Simulation summary

Formula, Space group, Case, experiment, Theory, Remark, Result
BaCaPb2Ti4O12, Amm2, -, -, SCAN, doubtful: it relaxed to a cell whose proportions differ from the given one's by over 8%, enthalpy of formation -3.04 eV atom⁻¹
ZrWO₅, Cc, -, -, DFT-LDA, -, calculated energy gap 2.13 eV
LaSO, Cmce, "(110) surface, 5.4 Å film", -, r²SCAN, -, electron affinity 1.66 eV
MgZnTe2, P3m1, "(11-20) surface, 8.8 Å film", -, GGA-PBEsol, -, IP 5.62 eV
ζ-Fe2N-type W₂C (001) surface, -, 5.2 Å slab, -, GGA-PBE, doubtful, density of states within about 0.2 eV of the Fermi energy 0.375 states/eV per atom
Ca₂ZrTiO₆, I4/m, -, -, GGA-PBEsol, doubtful, electron band mass 0.90 m0
Si₄C₃Sn, P3m1, -, -, GFN1-xTB (tight binding), -, mean atomic volume 14.1 Å3/atom
TaNb₂P₃ (010) surface, Cc, 14.1 Å slab, -, GGA-PBEsol, -, average nearest-neighbor distance 2.475 angstrom; film thickness (nucleus to nucleus) 13.11 angstrom; shortest interatomic distance 2.360 angstrom
Al₅GaN₄AsP, P3, -, -, PET-OMat-S (machine-learned potential), -, longitudinal wave speed c_L in a polycrystal 7.823 km/s; polycrystalline transverse sound velocity 4.477 km/s; Debye temperature from elastic wave velocities 613.8 K
Ag, -, "(111) film, roughly 7 angstroms thick", -, WC, doubtful, density of states within about 0.2 eV of the Fermi energy 0.310 states/eV per atom
TaNbAsP, Pc, -, -, GGA-PBE, -, a 4.826 angstrom; b-axis lattice constant 4.817 angstrom; cell parameter along the c axis 6.261 angstrom; D_calc 9.386 g/cm^3; average nearest-neighbor distance 2.564 angstrom; angle β between the conventional lattice vectors a and c 112.6 deg
TaSiC₂, P3m1, "neutral hydrogen interstitial defect, 32-atom supercell", -, RPBE, -, density of states within about 0.4 eV of the Fermi energy 0.249 states/eV per atom
vacancy-ordered double perovskite Cs₂HfI₆, -, "neutral cesium-site vacancy, 36-atom supercell", -, GGA-PBE, -, mean radial shift ⟨Δr⟩ of the defect's first neighbours (negative if inward) 0.037 angstrom; maximum displacement of a host atom from its unrelaxed position 0.039 angstrom
Ga₃Al₂P₂As₃, Cm, "neutral antisite arsenic on the phosphorus sublattice (next to 3 Al and 1 Ga), 30-atom supercell", -, HSE06@PBE, -, calculated max. energy gap near E_F 1.786 eV; calculated HOMO-LUMO gap 1.786 eV
theta-Al₂O₃ (100) surface, -, 11.6 Å slab, "bulk Al2O3 (α, R-3c): band gap = 8.8 eV (direct)", PBE0@PBE, -, "calculated direct gap E_g,dir 6.952 eV"
SiAl₂ (101̄0) surface, P3̄m1, 17.2 Å slab, -, LDA (VWN), doubtful: it includes the strain energy of another functional's geometry, surface energy per unit area 1.00 J/m²